DFT results

crystal & space group & theory & calculated band gap [eV] \\
\hline
ZnSiAsP & I212121 & DD-r²SCANH & 1.87 \\